First-principles data

crystal, symmetry, system, method, remark, magnetic moment magnitude averaged over atoms [μB], largest absolute magnetic moment on any atom [μB]
cobalt aluminide, Pm-3m, "randomly distributed Al_Co substitutional defects, 11.8 per 100 lattice sites, or 24% of the Co sites, begun with parallel moments", GGA-PBEsol, -, 0.09, 0.51
trinickel aluminide, Pm-3m, "randomly distributed O interstitials, 2.9 per 100 lattice sites, begun with parallel moments", GGA-PBEsol, "any ferromagnetism of this host is weak, and may not be real", 0.13, 0.23
VSi2, P6222, "randomly placed Si vacancies, 12.2 per 100 lattice sites, or 18% of the Si sites, begun with parallel moments", GGA-PBEsol, "the lattice partly rebuilt itself on relaxing; a cell changed shape, which a film might not allow", 0.00, 0.22
Ru2Al3, I4/mmm, "site-exchange disorder, long-range order parameter 0.00, where 1 is ordered and 0 random, begun with parallel moments", GGA-PBEsol, "the lattice partly rebuilt itself on relaxing; a cell changed shape, which a film might not allow; relaxed without spin", 0.00, 0.00